Computed values

| Compound | Symmetry | System | Functional | Remark | Result |
|---|---|---|---|---|---|
| PtAl2 (platinum dialuminide) | Fm-3m | point defect Y_Pt, chemical potentials bounded by the elemental phases or spontaneous vacancy formation, competing compounds not considered | DFT (r2SCAN) | not checked against measurements | solution energy of Y under Pt-rich conditions, relative to bulk Y 3.46 eV; solution energy of Y under Al-rich conditions, relative to bulk Y 0.56 eV |
| SiH2(NHtBu)2 adsorbed on chlorinated rutile TiO2(110), with 2.6 terminal Cl and 2.6 bridging Cl per nm² | - | molecularly adsorbed at 0.44 per nm² | rev-vdW-DF2//r²SCAN+rVV10 | not checked against measurements; depends on the slab's thickness; at best metastable, as a reacted form is lower in r2SCAN+rVV10; a bond of the surface opens | adsorption energy, defined as E(adsorbate/surface) − E(surface) − E(free adsorbate) -1.18 eV |
| amorphous 1:1:4 indium-gallium-zinc oxide | - | O atom (of a hydroxyl; neighbours Ga at 1.87 Å (which has 4 O), Ga at 1.94 Å (5 O); H at 0.990 Å; 0.99 Å from the defect) at interstitial H (charge +1; as a hydroxyl; nearest metals Zn at 2.3 Å, Ga at 2.4 Å, Zn at 2.5 Å, Ga at 2.6 Å and Zn at 3.1 Å) | LAK on r²SCAN geometries | such values missed their lab check; a learned potential made the glass; includes a lasting rearrangement of the glass | nuclear quadrupole coupling constant C_Q of ¹⁷O 7.35 MHz; electric-field-gradient (EFG) asymmetry η 0.67 |
| Cu on Si's site near the interface of pseudomorphic Si0.75Ge0.25 on Si(001) | - | 2.0 Å into the Si0.75Ge0.25 from interface 1, site bonded to 4 Si | TASK | one site in one model; shallow levels aren't counted | energetically favoured charge state with EF at the top of the Si0.75Ge0.25 valence band 0.00 e; thermodynamically stable charge state at EF = E_CBM in Si0.75Ge0.25 -2 e |
| near-interface Ge dangling bond backed by three Ge, GeO2 on Ge(001) | - | 1.5 Å into the Ge from interface 2, total charge 0, reaction: Ge• + NH3 → Ge-NH2 + H | r²SCAN + transition-state theory with a kT/h prefactor | one path at one site in one model; the bonds that change differ from those named; the released atom ends up bonded, not free; not checked against measurements | base-10 logarithm of the zero-point-corrected forward rate in s⁻¹ at 125 °C -1.9; base-10 logarithm of the zero-point-corrected forward rate in s⁻¹ at 400 °C 4.4 |
| amorphous 2:1:3 indium-gallium-zinc oxide | - | O atom (bonded to 1 In, 2 Ga and 1 Zn; 3.25 Å from the defect) at interstitial H (charge +1; as a hydroxyl; nearest metals In at 2.5 Å, In at 2.6 Å, Ga at 2.6 Å, Zn at 2.7 Å and In at 2.7 Å) | HSE06 on r²SCAN geometries | such values missed their lab check; a learned potential made the glass | nuclear quadrupole coupling constant C_Q of ¹⁷O -2.54 MHz |
| the reaction Hf(NH2)Br3* + H* → Hf(NH2)Br2* + HBr* on Hf/N-terminated HfN(100) | - | - | RPBE//rev-vdW-DF2 | a lower path, on which other bonds change too, may exist; freeing the products takes more than this barrier; a reactant or product has no intact minimum | reaction barrier referenced to the separately adsorbed reactants 3.17 eV |
| Ta2C (tantalum hemicarbide) | P-3m1 | Sb dissolved, chemical potentials bounded by the elemental phases or spontaneous vacancy formation, competing compounds not considered | optB86b-vdW on r²SCAN geometries | the same calculation in r2SCAN missed its lab check | equilibrium activation energy Q for diffusion via Ta vacancies in the Ta-rich limit, measured from its lowest-energy site 8.43 eV; C-rich equilibrium activation enthalpy of diffusion via V_Ta, with its most stable site as the zero of energy 7.43 eV |
| amorphous LaAlO3 | - | one He atom | PBE0-D3(BJ) on r²SCAN+rVV10 geometries | not checked against measurements; a learned potential made the glass; in some cells a lower site may be missing | energy of solution at the energetically preferred site (w.r.t. the free gas, negative means bound, median of 5 model cells) 0.17 eV |
| product complex of the vapor-phase ligand redistribution HfH(CH3O)3 + SiH4 → HfH2(CH3O)2 + SiH3OCH3 | - | singlet state | ωB97X-D3(BJ) | - | r(Hf–O) of the scissile bond 2.21 Å; MBO(Hf–O) for the bond broken during the reaction 0.35; r(Si–H) of the scissile bond 1.93 Å; MBO(Si–H) for the bond broken during the reaction 0.33; d(Hf–H) for the bond formed by the reaction 1.94 Å; Hf-H MBO (bond formed on reaction) 0.61 |
| interstitial Mo in amorphous Al3O3N | - | q = +2 e, Fermi level in mid-gap, arithmetic mean over the global-minimum sites of the cells | DFT (r2SCAN) | not checked against measurements; a learned potential made the glass | solution energy referenced to bulk Mo 3.25 eV; dissolution energy with respect to a free Mo atom -2.36 eV |
| (101) surface of α-cristobalite SiO2 with a single-silanol density of 4.9 nm⁻² | - | W atom (bonded to 5 Cl, and to O of the surface) of intact adsorbed WCl5, areal coverage of 0.61 per square nanometer | HSE06 ΔSCF on r²SCAN+rVV10 geometries | not checked against measurements; about the mean of a spin-split line; less sure for a transition metal in a compound | W 4f7/2 BE shift from W with 6 bonded F neighbors in WF6 vapor -5.11 eV |
| gas-phase ligand exchange Ti(CH3)2Cp2 + Zn(C2H5)2 → Ti(C2H5)(CH3)Cp2 + Zn(C2H5)(CH3) | - | - | PW6B95-D3(BJ)//ωB97X-D3(BJ) | not checked against measurements | molar reaction enthalpy ΔrH at T = 298 K -8.9 kJ/mol |
| NH2NH* on Ru(10-15) at an EtCp precoverage of 1.8 nm⁻² | - | 1.69 nm² of surface per periodic cell | rev-vdW-DF2 | - | smallest bond length between N of the adsorbate and Ru of the surface 2.12 Å; d_N–H of the adsorbed species 1.03 Å; d_N–N of the adsorbed species 1.46 Å |
| the gas-phase abstraction Rh(C2H4)2(acac) + NH2 → Rh(CH3C(O)CHC(CH2)O)(C2H4)2 + NH3 | - | acac: acetylacetonate | transition-state theory with Eckart tunneling on ωB97M-V//ωB97X-D3(BJ) | not checked against measurements | high-pressure-limit log₁₀(reaction efficiency per collision) at 100 °C -7.2; high-pressure-limit log₁₀(reaction efficiency per collision) at 200 °C -6.6; high-pressure-limit log₁₀(reaction efficiency per collision) at 300 °C -6.2; high-pressure-limit log₁₀(reaction efficiency per collision) at 400 °C -5.9 |
| interstitial Ir in amorphous Si2N2O | - | charge state 0, averaged over the lowest-energy site in each cell | DFT (r2SCAN) | a learned potential made the glass; the guest binds to a flaw of the glass in some cells | net Bader charge of Ir -0.36 e; total spin moment of the cell 1 μB |
| intermediate species in the vapor-phase ligand exchange of AlH(C2H5)2 with BH3 producing AlH2(C2H5) and BH2CH2CH3 | - | 2S+1 = 1, both reactant-side and product-side bonds present | PBE0-D3(BJ)//ωB97X-D3(BJ) | not checked against measurements | 298 K enthalpy referenced to the isolated reactants -163.2 kJ/mol |
| bare (010) face of beta-phase Ga2O3 | - | reaction GaCl3(en)* + 3 H* (on O) → Ga vacancy holding 3 H + GaCl3(en)(g) (en = ethylenediamine) at a top Ga atom (originally bonded to 3 O), simulation cell with a 1.37 nm² cross-section parallel to the surface | HSE06-D3(BJ)//r²SCAN+rVV10 | not checked against measurements; a state may be metastable; the surface is metastable, as it has a lower form | energy change on desorption of the etch product 4.16 eV |
| adsorbate-free Co (0001) facet | - | Cl atom (bonded to 3 Co of the surface) of the adsorbed product of the step TiCl4 → TiCl3* + Cl*, areal coverage of 1.19 per square nanometer | r²SCAN on r²SCAN+rVV10 geometries | the product may have lower forms | ground-state Bader charge of Cl -0.54 e; atoms-in-molecules (AIM) charge on Cl with the core vacancy present and its charge counted -0.04 e; adsorbate's uptake of Bader electrons in response to core ionisation (overstates the charge transfer) 0.58 |
| H loss from adsorbed SiH4 to give SiH3* and H* on the Co/Si termination of CoSi(100) after preadsorption of 4.3 PF3/nm² | - | 1.17 nm² of surface per periodic cell | optB88-vdW//rev-vdW-DF2 | not checked against measurements | reaction energy with each species adsorbed separately 0.04 eV |
| Ta self-diffusion along the Σ3 (112)[1-10] symmetric tilt grain boundary in bcc Ta | - | - | DFT (PBEsol) | the same calculation in r2SCAN missed its lab check | tantalum vacancy migration barrier in the [1-10] direction 0.73 eV; tantalum vacancy migration barrier in the [11-1] direction 0.40 eV; energy barrier for migration of tantalum self-interstitials parallel to [1-10] 1.21 eV; energy barrier for migration of tantalum self-interstitials parallel to [11-1] 0.00 eV |
| TaSi2 (tantalum disilicide) | P6222 | free-standing (10-11) nanofilm (thickness 0.43 nm), 11 atomic planes thick, silicon outermost on each side, initially 0.67 Å from the silicon plane beneath | PBEsol on rescaled r²SCAN geometries | functionals differ widely on its moments | highest atom-resolved magnetic moment 0.12 μB; lowest site magnetic moment (largest moment taken as positive) 0.00 μB; Σμ_i over all atoms in the 11-atom cell 0.22 μB |
| Rh(MeCp)(chd) adsorbed on Rh(211) precovered with 1.7 (MeCp) per nm² | - | 1.78 nm² cell, chd: 1,3-cyclohexadiene | r²SCAN+rVV10//rev-vdW-DF2 | the same calculation in rev-vdW-DF2 missed its lab check on clean surfaces; an adsorbed state may be short-lived; an adsorbate's ring lies on the surface, and has nearly left its metal; the layer has a lower arrangement that the search missed; the slab's lower magnetic state isn't used | change in adsorbate binding energy from the clean surface (positive = weakened, negative = strengthened) 0.65 eV |
| CHC(CF3)O adsorbed on Ir(100) | - | - | rev-vdW-DF2 | - | smallest bond length between C of the adsorbate and Ir of the surface 2.02 Å; smallest bond length between O of the adsorbate and Ir of the surface 2.10 Å; d_C–H of the adsorbed species 1.09 Å; longest carbon-carbon bond length in the adsorbate 1.53 Å; d_C–O of the adsorbed species 1.38 Å; longest C-F bond length in the adsorbate 1.36 Å |
| OsSi (osmium monosilicide) | Pm-3m | free-standing wire, 0.97 nm across and running along [110],, 24-atom Os12Si12 repeat unit | RPBE on rescaled r²SCAN geometries | - | g(EF), electronic density of states per atom at the Fermi level 0.376 states/(eV atom) |
| ZnO (zinc oxide) | - | point defect Pd_Zn, charge +2, spin 1, about C3v symmetry, nucleus: O with 3 Zn at 2.00 to 2.01 Å and 1 Pd at 2.01 Å, 2.01 Å from the atom with the most spin | hybrid DFT (HSE06) | - | ¹⁷O isotropic hyperfine coupling constant -0.54 MHz; ¹⁷O dipolar hyperfine coupling T (A∥ = a_iso + 2T) 1.73 MHz; ¹⁷O quadrupole coupling constant -5.19 MHz; EFG asymmetry (Vxx − Vyy)/Vzz 0.00; spin density integrated over the atom's Voronoi cell -0.024 electrons; local p-channel spin population (PAW-sphere projection) -0.017 electrons |
| amorphous 2:1:2 indium-gallium-zinc oxide | - | O atom (bonded to 3 In and 1 Zn; 3.22 Å from the defect) at an O vacancy (charge +2; the missing O was bonded to 2 In, 1 Ga and 1 Zn; nearest metals Ga at 1.6 Å, Zn at 1.9 Å, In at 2.5 Å, In at 2.7 Å and In at 3.3 Å) | HSE06 on r²SCAN geometries | such values missed their lab check; a learned potential made the glass; includes a lasting rearrangement of the glass | nuclear quadrupole coupling constant C_Q of ¹⁷O -2.46 MHz |
| IrO2 (iridium oxide) | P42/mnm | point defect Zn_Ir, chemical potentials bounded by the elemental phases or spontaneous vacancy formation, competing compounds not considered | RPBE on r²SCAN geometries | not checked against measurements | solution energy of Zn under Ir-rich conditions, relative to bulk Zn -1.20 eV; solution energy of Zn under O-rich conditions, relative to bulk Zn -3.02 eV |
| beta-silicon nitride | - | Hf_Si-P_Si associate, ground-state structure at each charge state q | DD-r²SCAN | not checked against measurements | relaxation volume (charge state -3, electron reservoir at the VBM) 14.8 Å3; relaxation volume in charge state -3 with the Fermi level at the conduction band minimum 8.0 Å3; strain derivative of the defect formation energy, dE_f/dε, for biaxial tension in the (001) plane, q = -3, EF at the VBM -558 meV/%; dE_f/dε for uniaxial stress ∥ [100] (ε > 0 in tension, q = -3, EF = E_VBM, min. over orientations) -249 meV/%; strain coefficient of the formation energy (tension positive) for uniaxial loading along [100] with free lateral relaxation, most positive over orientations, charge -3, Fermi level at EV -74 meV/% |
| amorphous ternary oxide containing indium and zinc in a mole ratio of 1 to 2 | - | O atom (neighbours Zn at 1.87 Å (which has 3 O), Zn at 1.99 Å (4 O), Zn at 2.00 Å (4 O), Zn at 2.03 Å (4 O); 2.8 Å from the defect) at an O vacancy (charge +2; the missing O was bonded to 1 In and 3 Zn; nearest metals Zn at 1.6 Å, Zn at 2.2 Å, Zn at 2.2 Å, In at 3.2 Å and In at 3.3 Å) | DFT (r2SCAN) | not checked against measurements; a learned potential made the glass; includes a lasting rearrangement of the glass; without the cell's charged background, about 0.2 eV higher per unit of positive charge; with the core hole its sign may differ | O 1s binding energy shift without final-state effects, relative to the O average in the defect-free film 0.88 eV; defect-induced initial-state shift in the O 1s binding energy of the same atom 0.69 eV |
| amorphous In-Ga-Zn oxide (In:Ga:Zn = 1:3:6) | - | Zn atom (bonded to 4 O; 2.37 Å from the defect) at an O vacancy (charge 0; the missing O was bonded to 1 Ga and 3 Zn; nearest metals Zn at 1.4 Å, Ga at 1.6 Å, Zn at 2.4 Å, Zn at 2.6 Å and Zn at 3.3 Å) | DFT (r2SCAN) | such values missed their lab check; a learned potential made the glass; includes a lasting rearrangement of the glass | C_Q(⁶⁷Zn) 15.1 MHz; electric-field-gradient (EFG) asymmetry η 0.53 |
| amorphous ternary oxide containing indium and gallium in a mole ratio of 1 to 1 | - | In atom (bonded to 6 O; 3.14 Å from the defect) at an O vacancy (charge +2; the missing O was bonded to 1 In and 2 Ga; nearest metals Ga at 1.8 Å, Ga at 2.3 Å, In at 2.5 Å, In at 3.1 Å and In at 3.4 Å) | DFT (r2SCAN) | not checked against measurements; a learned potential made the glass; without the cell's charged background, about 0.2 eV higher per unit of positive charge; with the core hole its sign may differ | In 1s binding energy shift without final-state effects, relative to the In average in the defect-free film -0.14 eV; defect-induced initial-state shift in the In 1s binding energy of the same atom -0.31 eV |